We ran RPBE//rev-vdW-DF2 on Ru(CO)5* → Ru(CO)4* + CO* on Ru(0001) precovered with 7.5 H atoms/nm² (supercell area of 1.59 nm²) and found that its transition-state energy referenced to the vapor-phase reactant is -1.77 eV and its coverage-induced shift of the transition-state energy from its clean-surface value, both relative to the gas phase is 0.47 eV. We ran r2SCAN+rVV10//rev-vdW-DF2 on the reaction Co(Me-amd)2* → Co(CH3NC(CH2)NCH3)(Me-amd)* + H* on Si-terminated CoSi2(111) precovered with 5.4 CH3 per nm² (1.49 nm² cell, Me-amd: N,N'-dimethylacetamidinate) (remark: the same calculation in rev-vdW-DF2 missed its lab check on clean surfaces' barriers; the surface itself rearranges; may be bound too weakly, as this method favours another spin) and found that its transition-state energy referenced to the vapor-phase reactant is -1.38 eV and its coverage-induced shift of the transition-state energy from its clean-surface value, both relative to the gas phase is 2.27 eV. We ran rev-vdW-DF2 on (CH3)2NNH2(ad) → CH3N(CH2)NH2(ad) + H(ad) on EtCp/Mo(110) (EtCp precoverage 2.3 × 10¹⁴ cm⁻²) (supercell area of 1.75 nm²) (remark: this method missed its lab check on clean surfaces' barriers; any barrier to entering the layer is left out) and found that its transition-state energy referenced to the vapor-phase reactant is -0.12 eV. We ran RPBE//rev-vdW-DF2 on CH3CH2OH* → CH2CH2OH* + H* on Rh(111) already carrying 3.0 × 10¹⁴ PF3/cm² (supercell area of 1.01 nm²) (remark: any barrier to entering the layer is left out) and found that its transition-state energy referenced to the vapor-phase reactant is 1.05 eV. We ran RPBE//rev-vdW-DF2 on Si2H6* → SiH3SiH2* + H* over Si-terminated NbSi2(10-12) in the presence of 7.8 CH3 per nm² (supercell area of 1.53 nm²) (remark: the surface itself rearranges; the layer rearranges into a higher form than its reference, and a lower one may exist; may include a further rebuilding of the surface; any barrier to entering the layer is left out; only an estimate, as no saddle converged) and found that its transition-state energy referenced to the vapor-phase reactant is 1.07 eV. We ran RPBE//rev-vdW-DF2 on the reaction H2* → 2 H* on Si-terminated Mo3Si(110) precovered with 17.7 H per nm² (1.35 nm² cell) (remark: the layer rearranges into a higher form than its reference, and a lower one may exist; the search may have missed a lower arrangement of the layer) and found that its transition-state energy referenced to the vapor-phase reactant is 0.56 eV and its coverage-induced shift of the transition-state energy from its clean-surface value, both relative to the gas phase is 0.47 eV. When the reaction Ir(acac)3* → Ir(CH3C(O)CC(CH3)O)(acac)2* + H* on Ir(211) precovered with 4.4 Al per nm² (1.82 nm² cell, acac: acetylacetonate) is calculated with RPBE//rev-vdW-DF2, the transition-state energy referenced to the vapor-phase reactant is 1.00 eV. When the reaction Ni(acac)2* → Ni(CH3C(O)CHC(CH2)O)(acac)* + H* on Ni/Si-terminated NiSi(111) precovered with 5.2 Cl per nm² (1.54 nm² cell, acac: acetylacetonate) is calculated with r2SCAN+rVV10//rev-vdW-DF2 (remark: the same calculation in rev-vdW-DF2 missed its lab check on clean surfaces' barriers; the layer rearranges into a higher form than its reference, and a lower one may exist; the search may have missed a lower arrangement of the layer; any barrier to entering the layer is left out), the transition-state energy referenced to the vapor-phase reactant is -0.19 eV. We ran rev-vdW-DF2 on the reaction Rh(CH2CHCH2)(CO)2* → Rh(CO)2* + CH2CHCH2* on Al/Rh-terminated RhAl(110) precovered with 15.8 Rh per nm² (1.01 nm² cell) (remark: this method missed its lab check on clean surfaces' barriers; the saddle is mainly another motion than the bond's breaking) and found that its transition-state energy referenced to the vapor-phase reactant is -2.40 eV. When SiCl4* → SiCl3* + Cl* on the Ni-terminated (100) surface of δ-Ni2Si (b < a < c setting) with 2.9 PF3/nm² preadsorbed (supercell area of 1.05 nm²) is calculated with r2SCAN+rVV10//rev-vdW-DF2 (remark: the same calculation in rev-vdW-DF2 missed its lab check on clean surfaces' barriers; the layer rearranges into a higher form than its reference, and a lower one may exist; any barrier to entering the layer is left out; the saddle is mainly another motion than the bond's breaking), the transition-state energy referenced to the vapor-phase reactant is -0.24 eV. When SiH2I2* dissociation to SiH2I* and I* on the Co/Si-terminated CoSi(100) surface at a preadsorbed CH2CHCH2 coverage of 3.4 nm⁻² (supercell area of 1.17 nm²) is calculated with rev-vdW-DF2 (remark: this method missed its lab check on clean surfaces' barriers; the barrier may be too high, as the path starts above the reactants' lowest state; the layer rearranges into a higher form than its reference, and a lower one may exist), the transition-state energy referenced to the vapor-phase reactant is -0.83 eV and the coverage-induced shift of the transition-state energy from its clean-surface value, both relative to the gas phase is 1.57 eV. We ran RPBE//rev-vdW-DF2 on AlCpCl2* dissociating to AlCpCl* + Cl* on the mixed Al/Ru termination of RuAl(110) (remark: the top lies below the separated reactants or products) and found that its transition-state energy referenced to the vapor-phase reactant is -1.29 eV.